Computed values

Q: What does HSE06 give for a chromium-for-manganese substitution in Mn2SCl2 in C2/m (1 of 12 replaced)?
A: The theoretical electronic gap between occupied and empty levels is 2.778 eV, the net μ_spin per cell is 1 μ_B and the maximum local spin moment is 4.547 μ_B.

Task: estimate the HSE06 result for an antimony-for-tellurium substitution (site 3 of 4) in Cd6ZnSe3Te4 in Cm (Sb doping level: 25%).
Answer: theoretical electronic gap between occupied and empty levels 0.000 eV

Task: estimate the r²SCAN0 result for an arsenic-for-tellurium substitution (next to 4 Hg) in Hg4Zn2Se3Te3 in Pm (1 of 6 replaced).
Answer: theoretical electronic gap between occupied and empty levels 0.000 eV

Task: estimate the r2SCAN result for MgCrF6 (magnesium chromium fluoride) in R-3.
Answer: theoretical electronic gap between occupied and empty levels 0.662 eV

Q: What does PBEsol give for a silver-for-mercury substitution (next to 2 Se and 2 Te) in Cd2Hg2Se3Te in P1 (1 of 8 replaced)?
A: The theoretical electronic gap between occupied and empty levels is 0.000 eV.

Q: What does optB86b-vdW give for an iron-for-indium substitution (site 1 of 7) in In7P2As3Sb2 in Cm (1 of 21 replaced) (remark: doubtful: the moment doesn't fit the electron count, so bands are partly filled on this k-mesh)?
A: The theoretical electronic gap between occupied and empty levels is 0.000 eV.

Task: estimate the PBE0 result for an oxygen-for-fluorine substitution in KFeFCl2 in P4/mmm (1 of 6 replaced).
Answer: theoretical electronic gap between occupied and empty levels 2.156 eV, net μ_spin per cell 1 μ_B and maximum local spin moment 3.788 μ_B

Q: What does HSE06 give for a neutral indium-site vacancy in ordered In0.5Al0.5O in R-3m (calculated in a cell of 28 atoms)?
A: The theoretical electronic gap between occupied and empty levels is 0.000 eV.

Task: estimate the SOGGA result for stannite Cu2ZnGeTe4.
Answer: theoretical electronic gap between occupied and empty levels 0.000 eV

Task: estimate the HSE06 result for a ruthenium-for-iron substitution in Sr3HfFe2O9 (strontium hafnium iron oxide) in P-3m1 (1 of 6 replaced) (remark: doubtful: the cells may differ in a second way, such as a distortion that only some of them made, so their differences needn't come from the stated change).
Answer: theoretical electronic gap between occupied and empty levels 1.127 eV and maximum local spin moment 4.035 μ_B

Task: estimate the PBEsol result for a phosphorus-for-aluminum substitution in rhombohedral BiAlO3 in R3c (P doping level: 12.5%).
Answer: theoretical electronic gap between occupied and empty levels 1.097 eV

Task: estimate the vdW-DF3-opt2 result for 1T-PtS2 in P-3m1.
Answer: theoretical electronic gap between occupied and empty levels 0.130 eV

Task: estimate the PBEsol result for Sn substituting for As (site 2 of 5) in In4Al3P2As5 in P1 (1 in 10).
Answer: theoretical electronic gap between occupied and empty levels 0.000 eV

Task: estimate the LDA result for Co3Si7 in Im-3m.
Answer: theoretical electronic gap between occupied and empty levels 0.148 eV

Task: estimate the HSE06 result for Pb substituting for Al in Ti4AlN3 in P63/mmc (12.5% Pb).
Answer: theoretical electronic gap between occupied and empty levels 0.000 eV

Q: What does HSE06 give for a carbon-for-tin substitution (site 4 of 6) in ordered Si0.5Sn0.5 in Pmm2 (C doping level: 16.7%)?
A: The theoretical electronic gap between occupied and empty levels is 0.000 eV.